{"compound": "CoTaZrSi2", "space_group": "I-4m2", "method": "PBEsol", "near-Fermi-level density of states (DOS, window half-width ≈ 0.2 eV) [states/eV per atom]": 0.711, "spin polarization near the Fermi level [%]": -2.43, "largest on-site spin moment [μB]": 1.083}
{"compound": "CoRu2Nb", "space_group": "P4/mmm", "method": "PBEsol", "near-Fermi-level density of states (DOS, window half-width ≈ 0.2 eV) [states/eV per atom]": 1.105, "average vF [10⁵ m/s]": 3.811}
{"compound": "Zn3SiTe", "space_group": "Pmmm", "method": "PBE+SOC", "near-Fermi-level density of states (DOS, window half-width ≈ 0.2 eV) [states/eV per atom]": 0.266}
{"compound": "Sb", "space_group": "Pm-3m", "system": "at 4.5 GPa", "method": "r2SCAN", "near-Fermi-level density of states (DOS, window half-width ≈ 0.2 eV) [states/eV per atom]": 0.438, "average vF [10⁵ m/s]": 16.57}
{"compound": "AlB2-type YB2", "space_group": "P6/mmm", "system": "+2% (0001) biaxial strain", "method": "r2SCAN", "near-Fermi-level density of states (DOS, window half-width ≈ 0.2 eV) [states/eV per atom]": 0.275, "average vF [10⁵ m/s]": 6.516, "E_strain [meV/atom]": 11.40, "mean in-plane stress σ∥ (positive = tensile) [GPa]": 7.436}
{"compound": "ZrHf3N4", "space_group": "Cmmm", "system": "-0.75% (001) biaxial strain", "method": "PBE", "near-Fermi-level density of states (DOS, window half-width ≈ 0.2 eV) [states/eV per atom]": 0.284}
{"compound": "hexagonal MoP", "system": "(0001) plane strained biaxially by +2.4%, remaining dimensions unchanged", "method": "PBE", "near-Fermi-level density of states (DOS, window half-width ≈ 0.2 eV) [states/eV per atom]": 0.461, "average vF [10⁵ m/s]": 5.444, "E_strain [meV/atom]": 22.85, "mean in-plane stress σ∥ (positive = tensile) [GPa]": 9.790}
{"compound": "Nb2Hf3N5", "space_group": "R-3m", "system": "at p = 6 GPa", "method": "r2SCAN", "near-Fermi-level density of states (DOS, window half-width ≈ 0.2 eV) [states/eV per atom]": 0.327}